First-principles data

Compound  Symmetry  Functional  Result
rhombohedral magnesium chromium vanadium sulfide (MgCr3VS8)  No. 160  r²SCAN  ΔEf -1.07 eV atom⁻¹
half-Heusler VRuSb  No. 216  r²SCAN  total magnetic moment per atom 0.00 μ_B/atom
Ti3C2 MXene  No. 194  r²SCAN  total magnetic moment per atom 0.00 μ_B/atom
tetragonal intermetallic Mg2AgIn8  No. 123  r²SCAN  D_calc 6.65 g/cm³; energy above the convex hull of competing phases 37 meV atom⁻¹; cohesive energy of the solid 2.36 eV atom⁻¹; density of states at the Fermi energy 0.40 per eV per atom